the aqueous oxidation of the Ge-H bond of GeH(SiH3)2-H (a cluster model of SiGe) by H2O2 with F⁻ (3 further explicit waters, etchant at 1 mol/L, its parts already together, one-step oxidation) was studied in ωB97M-V/C-PCM//B3LYP-D4 (remark: this method missed its lab check; B3LYP-D4 and ωB97M-V disagree, so the saddle may be misplaced; probably too high, as this functional overestimates saddles with a long O-O bond; ωB97M-V's barriers for Ge and SiGe are far above those from measured etch rates), where its Gibbs energy barrier at 25 °C (largest rise from the reactants or any minimum reached first) equals 169.0 kJ/mol and its log10 of the Eyring rate per bond in s⁻¹ (25 °C, 1 mol/L of preassociated etchant) equals -16.8.

Within LC-ωPBE-D3(BJ)/SMD//B3LYP-D4, the wet-etch step in which aqueous F⁻ breaks the Si-N bond of the SiCN cluster model SiF$_3$-N(CH$_3$)$_2$ (1 M etchant, 3 more waters treated explicitly, associative channel) (remark: this method missed its lab check; rough, as its top isn't a saddle; ωB97M-V's Si-N barriers are far below those from measured etch rates) is found to have a Gibbs energy barrier at 25 °C (largest rise from the reactants or any minimum reached first) of 42.6 kJ/mol and a log10 of the Eyring rate per bond in s⁻¹ (25 °C, 1 mol/L of etchant) of 5.3.

the Si–N bond-breaking reaction of Si(NHSiH$_3$)(NH$_2$)$_2$-NH$_2$ (a cluster representing silicon nitride) with HF and H$_3$PO$_4$ in water (explicit solvation by 3 extra waters, 1 molar etchant in preassociated form, associative channel) was studied in r2SCAN-D4/SMD//B3LYP-D4 (remark: this method missed its lab check; ωB97M-V's Si-N barriers are far below those from measured etch rates), where its Gibbs energy barrier at 25 °C (largest rise from the reactants or any minimum reached first) equals 77.8 kJ/mol and its log10 of the Eyring rate per bond in s⁻¹ (25 °C, 1 mol/L of preassociated etchant) equals -0.8.

Within LC-ωPBE-D3(BJ)/SMD//B3LYP-D4, the aqueous cleavage of the Si-C bond of Si(OH)3-CH3 (a cluster model of a low-k organosilicate) by HF (no further explicit waters, etchant at 1 mol/L, an alternative to the lowest path found, direct path with no adduct) (remark: this method missed its lab check) is found to have a Gibbs energy barrier at 25 °C (largest rise from the reactants or any minimum reached first) of 166.9 kJ/mol.

Within ωB97M-V/SMD//B3LYP-D4, the reaction in which HO$_2$⁻ in water oxidizes the silicon–silicon bond of the Si model cluster Si(SiH$_3$)(OH)$_2$-SiH$_3$ (extra explicit H2O: 6, etchant: 1 mol/L, reaction type: multistep oxidation) (remark: this method missed its lab check) is found to have a Gibbs energy barrier at 25 °C (largest rise from the reactants or any minimum reached first) of 33.4 kJ/mol, a log10 of the Eyring rate per bond in s⁻¹ (25 °C, 1 mol/L of etchant) of 6.9 and a log10 of the second-order Eyring rate constant per bond in L mol⁻¹ s⁻¹ (25 °C, dilute limit) of 9.9.

the aqueous cleavage of the Si-C bond of SiF3-CH2SiH3 (a cluster model of SiC or SiCO) by water (helped by ethylenediamine) (1 M etchant, 3 more waters treated explicitly, associative channel) was studied in LC-ωPBE-D3(BJ)/SMD//B3LYP-D4 (remark: this method missed its lab check), where its Gibbs energy barrier at 25 °C (largest rise from the reactants or any minimum reached first) equals 141.9 kJ/mol and its log10 of the Eyring rate per bond in s⁻¹ (25 °C, 1 mol/L of etchant) equals -12.1.

Si–N bond cleavage in water of the SiON model cluster Si(OSiH$_3$)$_2$(NH$_2$)–NHSiH$_3$ by HF$_2$⁻ accompanied by NH$_4$⁺ (explicit solvation by 3 extra waters, 1 molar etchant in preassociated form, associative channel) was studied in ωB97M-V/SMD//B3LYP-D4 (remark: this method missed its lab check; probably overstates the barrier, as another protonated group would leave first; ωB97M-V's Si-N barriers are far below those from measured etch rates), where its Gibbs energy barrier at 25 °C (largest rise from the reactants or any minimum reached first) equals 31.9 kJ/mol and its log10 of the Eyring rate per bond in s⁻¹ (25 °C, 1 mol/L of preassociated etchant) equals 7.2.

aqueous Hf-O scission with H$_3$PO$_4$ as the etching species (Hf(OH)F$_2$-OHf(OH)$_3$ cluster for HfO$_2$) (3 further explicit waters, etchant at 1 mol/L, a second alternative to the lowest path found, a path on which the metal first binds the new group) was studied in PBE0-D3(BJ)/SMD//B3LYP-D4 (remark: this method missed its lab check; rough, as a constrained structure stands in for a saddle; the metal has fewer neighbors than in many solids, so may react far more easily than its film; the metal may hold too few waters; ωB97M-V's barriers on metals are below measured ones; forms with a further bridge, which can be much lower, were left out), where its Gibbs energy barrier at 25 °C (largest rise from the reactants or any minimum reached first) equals 48.5 kJ/mol.

the wet-etch step in which aqueous HF$_2$⁻ breaks the Si-H bond of the silicon model cluster Si(SiH$_3$)$_3$-H (1 M etchant, 6 more waters treated explicitly, associative channel) was studied in ωB97M-V/SMD//B3LYP-D4 (remark: this method missed its lab check), where its Gibbs energy barrier at 25 °C (largest rise from the reactants or any minimum reached first) equals 104.4 kJ/mol, its log10 of the Eyring rate per bond in s⁻¹ (25 °C, 1 mol/L of etchant) equals -5.5 and its log10 of the second-order Eyring rate constant per bond in L mol⁻¹ s⁻¹ (25 °C, dilute limit) equals -5.5.

Within ωB97M-V/SMD//B3LYP-D4, aqueous-phase scission of the yttrium–oxygen bond in YCl$_2$(H$_2$O)-OY(OH)$_2$(H$_2$O) (a molecular model for Y$_2$O$_3$) by the OH⁻ ion (explicit solvation by 3 extra waters, 1 molar etchant, hydrolytic mechanism) (remark: this method missed its lab check; the metal has fewer neighbors than in many solids, so may react far more easily than its film; the metal may hold too few waters; ωB97M-V's barriers on metals are below measured ones; forms with a further bridge, which can be much lower, were left out) is found to have a Gibbs energy barrier at 25 °C (largest rise from the reactants or any minimum reached first) of 48.1 kJ/mol and a log10 of the Eyring rate per bond in s⁻¹ (25 °C, 1 mol/L of etchant) of 4.4.

Within LC-ωPBE-D3(BJ)/SMD//B3LYP-D4, NH$_3$-promoted Si–N hydrolysis of the silicon nitride model cluster Si(NHSiH$_3$)(NH$_2$)$_2$-NHSiH$_3$ in water (1 M etchant, 3 more waters treated explicitly, associative channel) (remark: this method missed its lab check; ωB97M-V's Si-N barriers are far below those from measured etch rates) is found to have a Gibbs energy barrier at 25 °C (largest rise from the reactants or any minimum reached first) of 63.8 kJ/mol and a log10 of the Eyring rate per bond in s⁻¹ (25 °C, 1 mol/L of etchant) of 1.6.

the rupture of the Ti–O linkage of TiF$_3$–OSi(OH)$_3$ (a molecular model of titanium silicate) on reaction with HF in water (3 additional explicit water molecules, 1 M etchant, pathway in which the metal first binds the incoming group) was studied in r2SCAN-D4/SMD//B3LYP-D4 (remark: this method missed its lab check; the metal has fewer neighbors than in many solids, so may react far more easily than its film; the metal may hold too few waters; ωB97M-V's barriers on metals are below measured ones; forms with a further bridge, which can be much lower, were left out), where its Gibbs energy barrier at 25 °C (largest rise from the reactants or any minimum reached first) equals 36.1 kJ/mol and its log10 of the Eyring rate per bond in s⁻¹ (25 °C, 1 mol/L of etchant) equals 6.5.